Relaxed structures from a DFT study of Y at the Σ5 (210)[001] symmetric tilt grain boundary in bcc Mo

They can include metastable forms and reference structures, such as a clean host or a free molecule. Learned potentials proposed many of the starting structures, and made any amorphous part.

A periodic cell (Mo145Y), relaxed in r2SCAN with the first 21 atoms held:
146
Lattice="12.6031 0 0 0 7.0453 0 0 0 26.1918" pbc="T T T"
Mo 9.452 1.679 0
Mo 4.401 1.765 0.131
Mo 6.965 1.769 0.29
Mo 2.405 4.184 1.033
Mo 5.536 4.225 1.046
Mo 8.645 4.182 1.039
Mo 11.814 4.15 1.012
Mo 0.781 6.439 1.406
Mo 10.29 6.401 1.434
Mo 7.126 6.347 1.508
Mo 3.927 6.376 1.476
Mo 11.779 6.347 24.684
Mo 2.375 6.376 24.716
Mo 5.52 6.439 24.786
Mo 8.614 6.401 24.758
Mo 0.765 4.225 25.146
Mo 3.897 4.184 25.158
Mo 7.091 4.15 25.18
Mo 10.26 4.182 25.152
Mo 11.94 1.769 25.902
Mo 1.901 1.765 26.061
Mo 11.825 1.417 2.268
Mo 2.431 1.405 2.363
Mo 8.664 1.39 2.445
Mo 5.531 1.383 2.479
Mo 0.817 3.527 3.026
Mo 10.245 3.521 3.032
Mo 3.979 3.532 3.067
Mo 7.095 3.524 3.085
Mo 8.683 5.649 3.708
Mo 2.384 5.664 3.693
Mo 5.53 5.651 3.736
Mo 11.84 5.665 3.653
Mo 0.807 0.692 4.394
Mo 10.269 0.687 4.415
Mo 3.951 0.696 4.452
Mo 7.106 0.688 4.457
Mo 2.38 2.829 5.13
Mo 11.836 2.825 5.091
Mo 5.528 2.829 5.192
Mo 8.679 2.824 5.154
Mo 0.811 4.936 5.803
Mo 3.956 4.933 5.841
Mo 10.26 4.928 5.802
Mo 7.105 4.938 5.854
Mo 2.385 7.043 6.531
Mo 8.682 7.034 6.529
Mo 11.84 7.041 6.491
Mo 5.528 7.034 6.574
Mo 0.811 2.104 7.218
Mo 10.257 2.1 7.231
Mo 3.957 2.104 7.277
Mo 7.104 2.103 7.264
Mo 2.383 4.212 7.927
Mo 8.679 4.21 7.907
Mo 11.839 4.21 7.871
Mo 5.532 4.21 7.975
Mo 10.266 6.346 8.604
Mo 0.813 6.356 8.618
Mo 3.951 6.344 8.665
Mo 7.103 6.346 8.69
Mo 8.703 1.389 9.332
Mo 11.85 1.388 9.326
Mo 2.364 1.373 9.374
Mo 5.498 1.381 9.407
Mo 0.783 3.512 9.996
Mo 3.93 3.516 10.048
Mo 10.273 3.534 9.985
Mo 7.115 3.486 10.062
Mo 8.768 5.582 10.62
Mo 11.849 5.653 10.585
Mo 2.308 5.635 10.705
Mo 5.423 5.542 10.801
Mo 10.325 0.708 11.518
Mo 3.922 0.618 11.645
Mo 0.833 0.691 11.625
Y 7.097 0.532 11.942
Mo 8.803 2.847 12.046
Mo 11.838 2.866 12.044
Mo 2.331 2.885 12.058
Mo 5.49 2.958 12.113
Mo 10.397 5.353 12.823
Mo 0.343 5.334 12.953
Mo 7.924 4.997 13.137
Mo 2.832 5.324 13.211
Mo 5.38 5.241 13.417
Mo 0.815 2.902 14.13
Mo 10.259 2.912 14.123
Mo 3.929 2.848 14.165
Mo 7.024 2.8 14.207
Mo 11.813 0.626 14.52
Mo 2.302 0.68 14.563
Mo 5.428 0.726 14.719
Mo 8.733 0.685 14.656
Mo 10.216 5.64 15.39
Mo 0.82 5.654 15.467
Mo 7.046 5.711 15.522
Mo 3.909 5.679 15.598
Mo 11.808 3.534 16.142
Mo 2.365 3.531 16.176
Mo 8.63 3.548 16.166
Mo 5.485 3.555 16.221
Mo 0.764 1.402 16.8
Mo 10.215 1.393 16.775
Mo 3.921 1.414 16.862
Mo 7.073 1.413 16.877
Mo 11.794 6.365 17.513
Mo 2.335 6.369 17.553
Mo 5.505 6.366 17.589
Mo 8.651 6.359 17.554
Mo 0.768 4.231 18.243
Mo 10.22 4.227 18.226
Mo 3.923 4.231 18.305
Mo 7.076 4.237 18.29
Mo 8.647 2.123 18.949
Mo 11.794 2.124 18.922
Mo 2.342 2.122 18.951
Mo 5.499 2.122 18.981
Mo 0.764 0.013 19.63
Mo 10.216 0.012 19.623
Mo 3.923 0.013 19.681
Mo 7.077 0.011 19.695
Mo 11.794 4.952 20.339
Mo 5.502 4.946 20.398
Mo 8.649 4.947 20.374
Mo 2.344 4.952 20.366
Mo 0.764 2.844 21.01
Mo 10.218 2.841 21.023
Mo 3.919 2.841 21.074
Mo 7.072 2.842 21.089
Mo 11.793 0.702 21.734
Mo 2.35 0.701 21.76
Mo 5.499 0.702 21.8
Mo 8.638 0.701 21.772
Mo 0.769 5.66 22.457
Mo 3.924 5.669 22.507
Mo 7.072 5.676 22.535
Mo 10.219 5.664 22.469
Mo 2.326 3.537 23.132
Mo 11.809 3.534 23.106
Mo 5.492 3.53 23.172
Mo 8.664 3.533 23.15
Mo 0.764 1.39 23.711
Mo 10.239 1.399 23.744
Mo 3.869 1.409 23.83
Mo 7.084 1.425 23.919

A periodic cell (Mo145Y), relaxed in r2SCAN with the first 21 atoms held:
146
Lattice="12.6031 0 0 0 7.0453 0 0 0 26.1918" pbc="T T T"
Mo 9.452 1.679 0
Mo 4.401 1.765 0.131
Mo 6.965 1.769 0.29
Mo 2.405 4.184 1.033
Mo 5.536 4.225 1.046
Mo 8.645 4.182 1.039
Mo 11.814 4.15 1.012
Mo 0.781 6.439 1.406
Mo 10.29 6.401 1.434
Mo 7.126 6.347 1.508
Mo 3.927 6.376 1.476
Mo 11.779 6.347 24.684
Mo 2.375 6.376 24.716
Mo 5.52 6.439 24.786
Mo 8.614 6.401 24.758
Mo 0.765 4.225 25.146
Mo 3.897 4.184 25.158
Mo 7.091 4.15 25.18
Mo 10.26 4.182 25.152
Mo 11.94 1.769 25.902
Mo 1.901 1.765 26.061
Mo 11.816 1.417 2.268
Mo 2.427 1.407 2.364
Mo 8.662 1.39 2.445
Mo 5.53 1.385 2.479
Mo 0.811 3.523 3.019
Mo 10.239 3.525 3.038
Mo 3.975 3.533 3.066
Mo 7.092 3.524 3.084
Mo 2.378 5.66 3.687
Mo 5.527 5.652 3.735
Mo 8.677 5.653 3.716
Mo 11.831 5.665 3.653
Mo 0.798 0.693 4.396
Mo 3.946 0.691 4.441
Mo 10.259 0.687 4.413
Mo 7.099 0.694 4.467
Mo 2.375 2.825 5.125
Mo 11.824 2.826 5.092
Mo 5.522 2.83 5.192
Mo 8.674 2.828 5.159
Mo 0.797 4.929 5.793
Mo 3.948 4.938 5.842
Mo 10.246 4.935 5.812
Mo 7.096 4.934 5.852
Mo 2.37 7.035 6.511
Mo 8.669 7.041 6.549
Mo 11.82 7.042 6.491
Mo 5.517 7.035 6.573
Mo 0.796 2.103 7.222
Mo 10.242 2.103 7.228
Mo 3.943 2.103 7.255
Mo 7.089 2.104 7.284
Mo 2.373 4.208 7.892
Mo 8.668 4.212 7.942
Mo 11.818 4.212 7.873
Mo 5.516 4.21 7.975
Mo 0.781 6.347 8.597
Mo 10.234 6.356 8.627
Mo 3.944 6.346 8.681
Mo 7.097 6.345 8.672
Mo 2.339 1.386 9.322
Mo 11.797 1.39 9.326
Mo 5.544 1.384 9.406
Mo 8.679 1.375 9.387
Mo 0.769 3.534 9.98
Mo 10.257 3.513 10.005
Mo 3.923 3.483 10.054
Mo 7.108 3.518 10.054
Mo 2.281 5.583 10.602
Mo 11.798 5.654 10.589
Mo 8.739 5.635 10.725
Mo 5.606 5.542 10.796
Mo 0.715 0.713 11.513
Mo 10.207 0.684 11.633
Mo 7.119 0.613 11.652
Y 3.939 0.537 11.94
Mo 2.234 2.849 12.043
Mo 11.803 2.869 12.044
Mo 8.702 2.881 12.065
Mo 5.543 2.959 12.112
Mo 0.684 5.359 12.801
Mo 10.745 5.332 12.984
Mo 3.162 4.995 13.098
Mo 8.247 5.308 13.236
Mo 5.689 5.253 13.411
Mo 0.761 2.919 14.117
Mo 10.206 2.895 14.137
Mo 4.003 2.807 14.207
Mo 7.098 2.846 14.169
Mo 11.815 0.631 14.518
Mo 2.289 0.682 14.645
Mo 8.718 0.684 14.577
Mo 5.596 0.73 14.723
Mo 0.79 5.642 15.373
Mo 3.976 5.713 15.509
Mo 10.195 5.656 15.483
Mo 7.111 5.681 15.605
Mo 11.806 3.534 16.141
Mo 8.647 3.532 16.188
Mo 2.38 3.553 16.154
Mo 5.53 3.559 16.222
Mo 0.791 1.395 16.764
Mo 10.241 1.401 16.811
Mo 3.938 1.417 16.869
Mo 7.09 1.415 16.871
Mo 2.359 6.364 17.541
Mo 11.819 6.365 17.512
Mo 5.508 6.367 17.589
Mo 8.674 6.367 17.566
Mo 0.788 4.23 18.216
Mo 3.936 4.242 18.277
Mo 7.089 4.23 18.317
Mo 10.24 4.232 18.252
Mo 2.357 2.128 18.936
Mo 11.809 2.124 18.922
Mo 5.508 2.123 18.98
Mo 8.662 2.12 18.964
Mo 0.783 0.014 19.611
Mo 10.236 0.013 19.643
Mo 3.93 0.014 19.676
Mo 7.083 0.014 19.698
Mo 11.81 4.953 20.339
Mo 5.508 4.947 20.398
Mo 8.661 4.947 20.381
Mo 2.357 4.954 20.36
Mo 0.777 2.844 21.004
Mo 10.231 2.842 21.028
Mo 3.927 2.844 21.065
Mo 7.079 2.84 21.097
Mo 11.805 0.702 21.734
Mo 2.357 0.705 21.752
Mo 5.505 0.702 21.8
Mo 8.646 0.7 21.78
Mo 0.779 5.662 22.453
Mo 3.928 5.67 22.503
Mo 7.077 5.675 22.538
Mo 10.229 5.662 22.474
Mo 2.331 3.539 23.128
Mo 11.818 3.533 23.106
Mo 5.493 3.53 23.171
Mo 8.669 3.532 23.155
Mo 0.772 1.389 23.714
Mo 10.246 1.399 23.74
Mo 3.872 1.411 23.826
Mo 7.085 1.424 23.921

A periodic cell (Mo145Y), relaxed in r2SCAN with the first 21 atoms held:
146
Lattice="12.6031 0 0 0 7.0453 0 0 0 26.1918" pbc="T T T"
Mo 9.452 1.679 0
Mo 4.401 1.765 0.131
Mo 6.965 1.769 0.29
Mo 2.405 4.184 1.033
Mo 5.536 4.225 1.046
Mo 8.645 4.182 1.039
Mo 11.814 4.15 1.012
Mo 0.781 6.439 1.406
Mo 10.29 6.401 1.434
Mo 7.126 6.347 1.508
Mo 3.927 6.376 1.476
Mo 11.779 6.347 24.684
Mo 2.375 6.376 24.716
Mo 5.52 6.439 24.786
Mo 8.614 6.401 24.758
Mo 0.765 4.225 25.146
Mo 3.897 4.184 25.158
Mo 7.091 4.15 25.18
Mo 10.26 4.182 25.152
Mo 11.94 1.769 25.902
Mo 1.901 1.765 26.061
Mo 11.822 1.412 2.272
Mo 2.428 1.401 2.364
Mo 8.664 1.384 2.447
Mo 5.53 1.378 2.476
Mo 0.814 3.517 3.022
Mo 10.243 3.515 3.035
Mo 3.976 3.529 3.067
Mo 7.094 3.516 3.081
Mo 5.529 5.647 3.737
Mo 8.681 5.641 3.712
Mo 2.38 5.657 3.695
Mo 11.835 5.653 3.655
Mo 0.803 0.683 4.402
Mo 3.948 0.685 4.441
Mo 10.267 0.672 4.414
Mo 7.104 0.684 4.462
Mo 2.379 2.819 5.13
Mo 11.831 2.809 5.101
Mo 5.525 2.824 5.184
Mo 8.68 2.813 5.158
Mo 0.805 4.916 5.802
Mo 3.951 4.932 5.842
Mo 7.102 4.923 5.847
Mo 10.257 4.913 5.813
Mo 2.377 7.031 6.532
Mo 8.68 7.017 6.537
Mo 11.833 7.018 6.494
Mo 5.523 7.031 6.576
Mo 0.799 2.086 7.236
Mo 10.255 2.072 7.225
Mo 3.947 2.099 7.256
Mo 7.103 2.091 7.278
Mo 2.378 4.202 7.919
Mo 8.682 4.184 7.92
Mo 11.828 4.181 7.873
Mo 5.527 4.202 7.97
Mo 0.816 6.332 8.616
Mo 10.251 6.319 8.636
Mo 3.952 6.346 8.669
Mo 7.081 6.335 8.659
Mo 11.857 1.363 9.321
Mo 2.394 1.371 9.372
Mo 5.509 1.361 9.428
Mo 8.644 1.361 9.354
Mo 10.256 3.422 10.01
Mo 0.789 3.5 9.998
Mo 3.937 3.513 10.031
Mo 7.098 3.503 10.045
Mo 8.632 5.545 10.62
Mo 11.879 5.562 10.554
Mo 2.348 5.633 10.694
Mo 5.502 5.612 10.823
Mo 0.875 0.693 11.597
Mo 3.967 0.629 11.683
Mo 7.022 0.643 11.651
Y 10.246 0.524 11.94
Mo 11.91 2.841 12.065
Mo 2.363 2.927 12.059
Mo 5.502 2.919 12.082
Mo 8.616 2.865 12.088
Mo 10.431 4.894 12.74
Mo 0.369 5.406 12.953
Mo 7.925 5.359 13.119
Mo 2.856 5.368 13.217
Mo 5.43 5.324 13.391
Mo 0.841 2.937 14.136
Mo 3.953 2.887 14.145
Mo 10.182 2.828 14.172
Mo 7.035 2.898 14.161
Mo 2.358 0.72 14.56
Mo 5.493 0.732 14.612
Mo 11.87 0.698 14.648
Mo 8.599 0.722 14.702
Mo 10.21 5.704 15.324
Mo 0.848 5.687 15.479
Mo 3.944 5.697 15.589
Mo 7.068 5.695 15.569
Mo 11.809 3.586 16.132
Mo 2.378 3.557 16.172
Mo 5.498 3.559 16.204
Mo 8.636 3.579 16.172
Mo 0.771 1.43 16.804
Mo 3.932 1.432 16.848
Mo 10.229 1.417 16.822
Mo 7.083 1.43 16.858
Mo 2.35 6.388 17.549
Mo 11.8 6.385 17.522
Mo 5.509 6.385 17.583
Mo 8.669 6.381 17.558
Mo 0.778 4.25 18.238
Mo 10.233 4.259 18.216
Mo 3.934 4.245 18.298
Mo 7.085 4.247 18.297
Mo 2.353 2.138 18.944
Mo 11.803 2.145 18.922
Mo 5.505 2.135 18.977
Mo 8.653 2.141 18.952
Mo 0.773 0.03 19.628
Mo 10.224 0.024 19.634
Mo 3.93 0.028 19.679
Mo 7.084 0.028 19.691
Mo 11.801 4.968 20.341
Mo 2.352 4.965 20.364
Mo 5.507 4.959 20.395
Mo 8.655 4.961 20.375
Mo 0.772 2.856 21.01
Mo 10.224 2.858 21.022
Mo 3.926 2.853 21.066
Mo 7.076 2.852 21.088
Mo 11.798 0.715 21.733
Mo 2.356 0.713 21.759
Mo 5.503 0.71 21.799
Mo 8.643 0.711 21.773
Mo 0.773 5.669 22.457
Mo 3.928 5.676 22.506
Mo 7.076 5.684 22.533
Mo 10.224 5.673 22.474
Mo 2.329 3.545 23.13
Mo 8.666 3.542 23.149
Mo 11.813 3.541 23.105
Mo 5.494 3.536 23.169
Mo 0.767 1.395 23.714
Mo 10.242 1.406 23.742
Mo 3.872 1.415 23.825
Mo 7.087 1.429 23.919

A periodic cell (Mo145Y), relaxed in r2SCAN with the first 21 atoms held:
146
Lattice="12.6031 0 0 0 7.0453 0 0 0 26.1918" pbc="T T T"
Mo 9.452 1.679 0
Mo 4.401 1.765 0.131
Mo 6.965 1.769 0.29
Mo 2.405 4.184 1.033
Mo 5.536 4.225 1.046
Mo 8.645 4.182 1.039
Mo 11.814 4.15 1.012
Mo 0.781 6.439 1.406
Mo 10.29 6.401 1.434
Mo 7.126 6.347 1.508
Mo 3.927 6.376 1.476
Mo 11.779 6.347 24.684
Mo 2.375 6.376 24.716
Mo 5.52 6.439 24.786
Mo 8.614 6.401 24.758
Mo 0.765 4.225 25.146
Mo 3.897 4.184 25.158
Mo 7.091 4.15 25.18
Mo 10.26 4.182 25.152
Mo 11.94 1.769 25.902
Mo 1.901 1.765 26.061
Mo 11.819 1.411 2.273
Mo 2.429 1.399 2.365
Mo 8.664 1.383 2.446
Mo 5.532 1.376 2.475
Mo 0.814 3.514 3.021
Mo 10.242 3.515 3.034
Mo 3.977 3.522 3.062
Mo 7.095 3.518 3.085
Mo 2.38 5.649 3.69
Mo 5.529 5.645 3.737
Mo 8.682 5.643 3.718
Mo 11.836 5.651 3.655
Mo 0.802 0.675 4.395
Mo 3.949 0.682 4.447
Mo 10.265 0.677 4.42
Mo 7.105 0.681 4.456
Mo 2.377 2.81 5.13
Mo 11.832 2.808 5.101
Mo 5.529 2.821 5.183
Mo 8.678 2.815 5.158
Mo 0.804 4.911 5.804
Mo 3.953 4.919 5.835
Mo 10.255 4.912 5.811
Mo 7.104 4.928 5.852
Mo 2.376 7.015 6.519
Mo 11.831 7.015 6.494
Mo 5.527 7.028 6.575
Mo 8.68 7.027 6.55
Mo 0.8 2.069 7.215
Mo 10.256 2.082 7.246
Mo 3.946 2.085 7.268
Mo 7.101 2.095 7.264
Mo 2.373 4.18 7.905
Mo 8.679 4.198 7.934
Mo 11.834 4.178 7.875
Mo 5.528 4.198 7.968
Mo 0.8 6.316 8.629
Mo 10.235 6.329 8.625
Mo 3.969 6.329 8.65
Mo 7.1 6.343 8.675
Mo 2.403 1.355 9.343
Mo 11.795 1.36 9.321
Mo 5.539 1.357 9.424
Mo 8.655 1.368 9.385
Mo 0.789 3.416 10.001
Mo 3.944 3.494 10.036
Mo 7.106 3.511 10.037
Mo 10.257 3.496 10.009
Mo 2.418 5.544 10.603
Mo 11.772 5.558 10.557
Mo 8.701 5.629 10.711
Mo 5.539 5.608 10.818
Mo 4.017 0.646 11.643
Mo 10.165 0.682 11.609
Mo 7.075 0.625 11.691
Y 0.792 0.528 11.933
Mo 11.737 2.842 12.072
Mo 2.425 2.863 12.081
Mo 5.532 2.915 12.082
Mo 8.672 2.923 12.066
Mo 0.659 4.9 12.713
Mo 10.72 5.392 12.977
Mo 3.153 5.378 13.099
Mo 8.224 5.357 13.24
Mo 5.639 5.324 13.384
Mo 7.074 2.884 14.149
Mo 10.179 2.93 14.145
Mo 0.818 2.836 14.166
Mo 3.989 2.906 14.157
Mo 5.524 0.734 14.611
Mo 8.658 0.716 14.571
Mo 2.416 0.722 14.691
Mo 11.751 0.7 14.654
Mo 0.792 5.705 15.309
Mo 10.173 5.685 15.492
Mo 3.951 5.695 15.561
Mo 7.077 5.696 15.597
Mo 11.799 3.583 16.137
Mo 2.37 3.585 16.159
Mo 5.513 3.561 16.202
Mo 8.633 3.553 16.182
Mo 0.775 1.418 16.812
Mo 3.925 1.432 16.848
Mo 10.232 1.426 16.816
Mo 7.076 1.431 16.855
Mo 2.339 6.385 17.547
Mo 11.81 6.383 17.524
Mo 5.502 6.385 17.582
Mo 8.657 6.384 17.561
Mo 10.228 4.249 18.25
Mo 0.774 4.26 18.207
Mo 3.927 4.249 18.284
Mo 7.078 4.242 18.31
Mo 2.35 2.145 18.939
Mo 11.799 2.143 18.924
Mo 5.502 2.135 18.976
Mo 8.649 2.134 18.957
Mo 0.775 0.026 19.623
Mo 10.225 0.027 19.641
Mo 3.923 0.028 19.672
Mo 7.075 0.027 19.696
Mo 11.801 4.967 20.342
Mo 2.349 4.967 20.361
Mo 5.501 4.959 20.395
Mo 8.651 4.959 20.379
Mo 0.771 2.86 21.005
Mo 10.221 2.854 21.029
Mo 3.922 2.853 21.064
Mo 7.072 2.85 21.089
Mo 11.798 0.713 21.733
Mo 2.352 0.715 21.754
Mo 5.5 0.712 21.8
Mo 8.638 0.708 21.779
Mo 0.773 5.67 22.458
Mo 3.924 5.677 22.502
Mo 7.071 5.679 22.536
Mo 10.223 5.67 22.476
Mo 2.328 3.546 23.127
Mo 11.813 3.54 23.107
Mo 5.491 3.536 23.17
Mo 8.665 3.539 23.153
Mo 0.767 1.396 23.713
Mo 10.243 1.404 23.742
Mo 3.868 1.415 23.825
Mo 7.083 1.427 23.915

A periodic cell (Mo145Y), relaxed in r2SCAN with the first 21 atoms held:
146
Lattice="12.6031 0 0 0 7.0453 0 0 0 26.1918" pbc="T T T"
Mo 9.452 1.679 0
Mo 4.401 1.765 0.131
Mo 6.965 1.769 0.29
Mo 2.405 4.184 1.033
Mo 5.536 4.225 1.046
Mo 8.645 4.182 1.039
Mo 11.814 4.15 1.012
Mo 0.781 6.439 1.406
Mo 10.29 6.401 1.434
Mo 7.126 6.347 1.508
Mo 3.927 6.376 1.476
Mo 11.779 6.347 24.684
Mo 2.375 6.376 24.716
Mo 5.52 6.439 24.786
Mo 8.614 6.401 24.758
Mo 0.765 4.225 25.146
Mo 3.897 4.184 25.158
Mo 7.091 4.15 25.18
Mo 10.26 4.182 25.152
Mo 11.94 1.769 25.902
Mo 1.901 1.765 26.061
Mo 11.819 1.422 2.278
Mo 2.43 1.408 2.365
Mo 8.664 1.393 2.447
Mo 5.533 1.388 2.479
Mo 0.813 3.529 3.02
Mo 10.244 3.529 3.034
Mo 3.977 3.534 3.061
Mo 7.096 3.527 3.08
Mo 2.381 5.668 3.699
Mo 5.532 5.656 3.734
Mo 8.685 5.658 3.722
Mo 11.838 5.67 3.656
Mo 0.802 0.697 4.392
Mo 3.949 0.696 4.438
Mo 10.268 0.693 4.412
Mo 7.106 0.695 4.456
Mo 2.378 2.834 5.131
Mo 11.832 2.839 5.104
Mo 5.528 2.844 5.187
Mo 8.681 2.834 5.162
Mo 0.806 4.939 5.803
Mo 3.954 4.944 5.83
Mo 7.107 4.943 5.844
Mo 10.257 4.938 5.812
Mo 2.385 0.008 6.538
Mo 11.834 0.01 6.495
Mo 5.526 0.004 6.562
Mo 8.677 0.006 6.558
Mo 0.804 2.113 7.222
Mo 3.951 2.119 7.236
Mo 7.104 2.118 7.246
Mo 10.255 2.112 7.235
Mo 2.372 4.23 7.914
Mo 8.69 4.229 7.936
Mo 11.833 4.227 7.885
Mo 5.531 4.239 7.988
Mo 0.794 6.359 8.62
Mo 3.935 6.373 8.641
Mo 7.129 6.372 8.65
Mo 10.266 6.356 8.63
Mo 11.829 1.409 9.334
Mo 2.374 1.419 9.357
Mo 5.526 1.388 9.376
Mo 8.678 1.415 9.375
Mo 0.774 3.535 9.995
Mo 3.904 3.492 10.004
Mo 7.148 3.483 10.011
Mo 10.282 3.527 10.009
Mo 11.828 5.667 10.604
Mo 2.326 5.676 10.672
Mo 8.758 5.667 10.711
Y 5.546 5.679 11.005
Mo 0.766 0.713 11.578
Mo 10.271 0.69 11.607
Mo 3.822 0.782 11.678
Mo 7.228 0.789 11.71
Mo 5.498 2.765 12.065
Mo 2.318 2.861 12.052
Mo 8.719 2.868 12.061
Mo 11.828 2.856 12.058
Mo 0.589 5.331 12.849
Mo 10.623 5.326 12.956
Mo 3.051 5.283 13.181
Mo 8.14 5.271 13.231
Mo 5.571 5.024 13.655
Mo 0.79 2.925 14.126
Mo 10.212 2.901 14.141
Mo 3.943 2.786 14.17
Mo 7.072 2.78 14.173
Mo 11.816 0.618 14.522
Mo 2.306 0.654 14.554
Mo 5.487 0.681 14.558
Mo 8.697 0.673 14.581
Mo 0.797 5.639 15.412
Mo 10.174 5.646 15.473
Mo 3.929 5.647 15.591
Mo 7.081 5.653 15.605
Mo 11.795 3.528 16.142
Mo 2.362 3.514 16.164
Mo 5.503 3.473 16.239
Mo 8.629 3.507 16.184
Mo 0.766 1.387 16.776
Mo 3.921 1.377 16.845
Mo 10.225 1.387 16.803
Mo 7.072 1.38 16.856
Mo 2.333 6.352 17.541
Mo 11.8 6.354 17.512
Mo 5.497 6.343 17.584
Mo 8.659 6.348 17.561
Mo 0.77 4.216 18.226
Mo 10.225 4.216 18.246
Mo 3.923 4.205 18.292
Mo 7.075 4.202 18.309
Mo 2.345 2.107 18.938
Mo 11.796 2.109 18.92
Mo 5.497 2.091 18.988
Mo 8.647 2.102 18.957
Mo 0.769 0 19.619
Mo 10.22 7.045 19.638
Mo 3.92 7.041 19.679
Mo 7.074 7.04 19.699
Mo 11.798 4.941 20.339
Mo 2.345 4.939 20.362
Mo 5.499 4.93 20.395
Mo 8.65 4.933 20.381
Mo 0.766 2.834 21.006
Mo 10.222 2.832 21.027
Mo 3.917 2.828 21.068
Mo 7.071 2.827 21.095
Mo 11.796 0.694 21.733
Mo 2.35 0.694 21.755
Mo 5.498 0.688 21.801
Mo 8.638 0.69 21.777
Mo 0.771 5.654 22.454
Mo 3.921 5.659 22.504
Mo 7.071 5.665 22.538
Mo 10.222 5.655 22.473
Mo 2.325 3.531 23.132
Mo 11.812 3.527 23.107
Mo 5.49 3.52 23.172
Mo 8.665 3.525 23.156
Mo 0.766 1.383 23.715
Mo 10.241 1.393 23.744
Mo 3.869 1.403 23.828
Mo 7.083 1.42 23.921

A periodic cell (Mo145Y), relaxed in r2SCAN with the first 21 atoms held:
146
Lattice="12.6031 0 0 0 7.0453 0 0 0 26.1918" pbc="T T T"
Mo 9.452 1.679 0
Mo 4.401 1.765 0.131
Mo 6.965 1.769 0.29
Mo 2.405 4.184 1.033
Mo 5.536 4.225 1.046
Mo 8.645 4.182 1.039
Mo 11.814 4.15 1.012
Mo 0.781 6.439 1.406
Mo 10.29 6.401 1.434
Mo 7.126 6.347 1.508
Mo 3.927 6.376 1.476
Mo 11.779 6.347 24.684
Mo 2.375 6.376 24.716
Mo 5.52 6.439 24.786
Mo 8.614 6.401 24.758
Mo 0.765 4.225 25.146
Mo 3.897 4.184 25.158
Mo 7.091 4.15 25.18
Mo 10.26 4.182 25.152
Mo 11.94 1.769 25.902
Mo 1.901 1.765 26.061
Mo 11.817 1.421 2.276
Mo 2.426 1.412 2.367
Mo 8.662 1.395 2.449
Mo 5.53 1.389 2.477
Mo 0.81 3.531 3.021
Mo 10.24 3.528 3.038
Mo 3.973 3.539 3.058
Mo 7.094 3.528 3.08
Mo 2.373 5.669 3.686
Mo 5.528 5.661 3.737
Mo 8.682 5.658 3.718
Mo 11.829 5.673 3.669
Mo 0.794 0.7 4.393
Mo 3.941 0.7 4.43
Mo 10.26 0.695 4.42
Mo 7.104 0.697 4.455
Mo 2.368 2.843 5.125
Mo 11.822 2.837 5.11
Mo 5.523 2.841 5.179
Mo 8.675 2.841 5.17
Mo 0.79 4.943 5.802
Mo 3.946 4.948 5.828
Mo 7.102 4.946 5.844
Mo 10.25 4.941 5.813
Mo 2.363 0.014 6.513
Mo 11.812 0.012 6.518
Mo 5.529 0.011 6.569
Mo 8.679 0.004 6.553
Mo 0.786 2.118 7.223
Mo 3.942 2.118 7.245
Mo 7.098 2.121 7.245
Mo 10.245 2.122 7.226
Mo 2.363 4.231 7.894
Mo 5.511 4.233 7.946
Mo 11.823 4.235 7.902
Mo 8.669 4.241 7.979
Mo 0.795 6.362 8.619
Mo 3.93 6.363 8.64
Mo 7.069 6.376 8.65
Mo 10.261 6.375 8.631
Mo 2.359 1.415 9.343
Mo 11.815 1.424 9.346
Mo 5.514 1.42 9.386
Mo 8.668 1.391 9.369
Mo 0.805 3.541 9.996
Mo 3.902 3.531 10.016
Mo 7.041 3.483 10.011
Mo 10.282 3.497 9.996
Mo 2.359 5.67 10.607
Mo 5.427 5.672 10.721
Mo 11.856 5.681 10.666
Y 8.636 5.685 11.002
Mo 0.819 0.72 11.575
Mo 3.917 0.693 11.62
Mo 6.952 0.794 11.71
Mo 10.366 0.783 11.665
Mo 11.862 2.856 12.049
Mo 8.691 2.766 12.063
Mo 2.352 2.867 12.06
Mo 5.463 2.88 12.066
Mo 0.961 5.331 12.842
Mo 3.529 5.345 12.971
Mo 6.014 5.288 13.241
Mo 11.104 5.276 13.171
Mo 8.585 5.01 13.651
Mo 0.78 2.923 14.125
Mo 3.958 2.912 14.144
Mo 7.094 2.782 14.172
Mo 10.226 2.779 14.171
Mo 2.349 0.622 14.527
Mo 8.674 0.675 14.544
Mo 5.467 0.679 14.587
Mo 11.862 0.651 14.55
Mo 0.772 5.636 15.406
Mo 3.989 5.65 15.487
Mo 10.233 5.644 15.582
Mo 7.078 5.653 15.607
Mo 2.366 3.527 16.148
Mo 5.528 3.507 16.189
Mo 8.652 3.47 16.234
Mo 11.799 3.514 16.16
Mo 0.789 1.384 16.775
Mo 3.931 1.389 16.812
Mo 10.237 1.374 16.836
Mo 7.083 1.38 16.856
Mo 2.362 6.354 17.52
Mo 11.827 6.351 17.535
Mo 5.499 6.348 17.568
Mo 8.659 6.343 17.577
Mo 0.788 4.216 18.224
Mo 3.935 4.215 18.261
Mo 7.08 4.202 18.311
Mo 10.237 4.204 18.278
Mo 2.359 2.11 18.927
Mo 11.811 2.104 18.932
Mo 5.503 2.102 18.964
Mo 8.653 2.089 18.98
Mo 0.788 0.001 19.619
Mo 3.931 0 19.656
Mo 7.072 7.04 19.699
Mo 10.232 7.039 19.663
Mo 11.812 4.938 20.349
Mo 2.359 4.941 20.352
Mo 5.503 4.931 20.391
Mo 8.654 4.931 20.384
Mo 0.782 2.835 21.005
Mo 10.228 2.829 21.042
Mo 3.925 2.83 21.054
Mo 7.072 2.826 21.095
Mo 2.358 0.696 21.749
Mo 11.805 0.691 21.738
Mo 5.501 0.692 21.794
Mo 8.64 0.684 21.785
Mo 0.779 5.654 22.455
Mo 3.927 5.663 22.493
Mo 7.071 5.664 22.538
Mo 10.227 5.651 22.483
Mo 2.332 3.535 23.126
Mo 11.818 3.523 23.112
Mo 5.491 3.523 23.17
Mo 8.666 3.521 23.158
Mo 0.773 1.384 23.715
Mo 10.245 1.392 23.747
Mo 3.873 1.405 23.824
Mo 7.08 1.418 23.921
